{"formula": "aqueous cleavage of the Si-P bond of SiF3-PH2 (a cluster model of phosphorus-doped silicon) by F⁻", "case": "3 extra explicit H2O, [etchant] = 1 M, associative pathway", "xc": "r2SCAN-D4/SMD//B3LYP-D4", "remark": "this method missed its lab check; the change with temperature is unreliable", "log10 of the pseudo-first-order Eyring rate constant per bond in s⁻¹ at 80 °C and 1 mol/L etchant": 6.1}
{"formula": "reaction of H3O⁺(aq) with the low-k SiOCH model cluster Si(OH)3-CH3 that hydrolyzes the Si–C bond", "case": "with 4 extra water molecules treated explicitly, 1 mol L⁻¹ etchant, via a dissociative pathway", "xc": "DLPNO-CCSD(T)/CBS//B3LYP-D4 plus ωB97M-V/SMD solvation", "remark": "this method missed its lab check; the change with temperature is unreliable; a structure keeps a stray imaginary mode; probably too high, as the hydronium must stay beside the bond", "log10 of the pseudo-first-order Eyring rate constant per bond in s⁻¹ at 80 °C and 1 mol/L etchant": -14.5, "log10 of the pseudo-first-order Eyring rate constant per bond in s⁻¹ at 160 °C and 1 mol/L etchant": -11.1}
{"formula": "H2O2/H3O⁺ oxidation of the Si-Si bond in the silicon cluster model SiH(SiH3)2-SiH3, in water", "case": "+3 explicit H2O, [preassociated etchant] = 1 M, one-step oxidation", "xc": "LC-ωPBE-D3(BJ)/SMD//B3LYP-D4", "remark": "this method missed its lab check; the change with temperature is unreliable", "common logarithm of the transition-state theory (TST) rate per bond per second with 1 molar pre-associated etchant at 80 °C": -10.7}
{"formula": "NH2O⁻-induced rupture of the Si–H bond of SiH3-H in aqueous media", "case": "3 extra explicit H2O, [etchant] = 1 M, associative pathway", "xc": "ωB97M-V/C-PCM//B3LYP-D4", "remark": "this method missed its lab check; the change with temperature is unreliable", "log10 of the pseudo-first-order Eyring rate constant per bond in s⁻¹ at 80 °C and 1 mol/L etchant": 2.5}